Sc4Rh2Ga(0001) in #166, 7.3 Å thick film by HSE06 → electronic DOS in a window of about ±0.2 eV centered on the Fermi energy 0.317 states/eV per atom
NbCuAl(110) in #107, 4.1 Å thick film by HSE06 → electronic DOS in a window of about ±0.2 eV centered on the Fermi energy 0.501 states/eV per atom
TiRhSi, (100)-oriented slab, thickness: approx. 12 Å by r2SCAN → electronic DOS in a window of about ±0.2 eV centered on the Fermi energy 0.669 states/eV per atom
Sr2Pt2Sn in #15 by r2SCAN → electronic DOS in a window of about ±0.2 eV centered on the Fermi energy 0.490 states/eV per atom